First-principles data

the study of adsorption in the RPA (on RPBE's orbitals and structures) run on rhombohedral Sr2NiZn(0001) in R3m finished: RPA energy of CO bound to a single surface atom minus that at its lowest-energy other site = 0.21 eV
RPA on RPBE's orbitals, for r2SCAN+rVV10's lowest face run on rock-salt calcia in Fm-3m finished: RPA surface energy = 0.84 J/m²